DFT results

Formula, Symmetry, System, Method, Remark, Result
PbSiCS, "R3m, rhombohedral", at p = 2 GPa, r²SCAN, doubtful, electron effective mass m* 0.45 m0
antimony tribromide, "C2/m, monoclinic", "uniaxial strain ∥ [100]: -2.4%, transverse dimensions constant", r2SCAN+D4, -, total energy per atom referenced to zero strain 1.934 meV/atom; uniaxial normal stress (compression negative) -0.659 GPa
Ge₃Si₇, "R3m, rhombohedral", at p = 3 GPa, PBE, -, volume per atom 20.7 Å^3/atom
BaFeCoAs2, I-4m2, -1.2% biaxial strain in the (100) plane, MACE-MPA-0 (machine-learned potential), -, volume per atom 19.5 Å^3/atom
ZnMg₆O₇, "R-3m, rhombohedral", "ε_[11-20] = +2%, uniaxial", MS2, -, calculated band gap 3.65 eV
FeTiH₂, "Pmma, orthorhombic", -, MACE-MPA-0 (machine-learned potential), -, energy per atom referenced to the Cmmm structure 24.29 meV/atom
InAlO3, I4/mcm, -, HSE06@PBE, -, calculated minimum direct energy gap 1.946 eV
NbLaSn₂O₆, "P4/mmm, tetragonal", -, MACE-MPA-0 (machine-learned potential), -, E_form -1.93 eV per atom